Computed values

We ran r²SCAN on an O atom (bonded to 2 In and 1 Ga; 3.11 Å from the defect) at an O vacancy (charge +2; the missing O was bonded to 2 In and 1 Zn; nearest metals In at 2.2 Å, Ga at 2.4 Å, Zn at 2.7 Å, Ga at 3.0 Å and In at 3.0 Å) in InGaZnO₄ in the amorphous phase (remark: such values missed their lab check; a learned potential made the glass) and found that its quadrupole coupling C_Q of ¹⁷O is 5.81 MHz and its field-gradient asymmetry η is 0.37.
We ran r2SCAN on r2SCAN+rVV10 geometries on a C atom (bonded to 3 F and C; C-F 1.33 to 1.38 Å, C-C 1.51 Å) of intact adsorbed hexafluoroacetylacetone (enol) on amorphous HfO₂ with 6.7 OH groups/nm² (surface coverage 0.84 nm⁻²) (remark: one small patch, and a learned potential made the glass; at best metastable, as a reacted form is lower; a bond of the surface opens) and found that its Bader charge of C (ground state) is 1.78 e.
When Oᵢ in alpha-quartz SiO₂ (total magnetic moment 0 μB for q = 0 and 1 μB for q = -1) is calculated with r²SCAN (remark: a lower electronic state was found; such energies were too low in their lab check), the vertical photoionization energy (electron release from charge -1) is 6.36 eV and the vertical emission energy if radiative (hole capture at charge -1) is 0.25 eV.
When the etch step *RuF + *F → RuF2(g) (the Ru is an adatom, and takes F from the terrace) on Ru(0001) with 4.0 F per nm² on its terrace (1.01 nm² cell) is calculated with rev-vdW-DF2//r2SCAN+rVV10 (remark: not checked against measurements), the activation barrier is 0.52 eV and the reverse barrier (from the adsorbed products) is 0.18 eV.